formula	system	theory	remark	result
NH$_{2}$- and H-passivated Si(100)-2×1 (one of each per dimer, NH$_{2}$ lining one side of the row and H the other)	surface N atom (bonded to 2 H and Si, and to Al of the adsorbate; donating an H bond to N; 0.1 Å below the adsorbate-free surface's top heavy atom) beside intact adsorbed AlEt3, coverage 0.85 per nm²	r2SCAN+rVV10	-	minimum bond distance r$_{min}$(N–H) 1.02 Å; longest N–H bond length 1.03 Å; d_N-Si 1.82 Å; bond length between surface N and adsorbate Al 2.05 Å; H-bond distance between its own H and the accepting N atom 2.23 Å
β-Si$_{3}$N$_{4}$ (0001) facet functionalized with NH$_{2}$ at 6.0/nm² and NH at 6.0/nm²	N atom (in Cl2H3N2Si; bonded to 2 H and N; accepting an H bond from N, donating an H bond to N) of the adsorbed product of the step N-SiCl3* + N2H4 → N-SiCl2(NHNH2)* + HCl (earlier: SiCl4 binds at N-H and loses Cl as HCl), coverage 0.67 per nm²	r2SCAN+rVV10	the product may have lower forms	minimum bond distance r$_{min}$(N–H) 1.01 Å; longest N–H bond length 1.02 Å; r(N-N) 1.42 Å; H···A hydrogen-bond length (accepted from N) 2.37 Å; H-bond distance between its own H and the accepting N atom 2.35 Å; vertical position with respect to the top non-H surface atom prior to adsorption 1.9 Å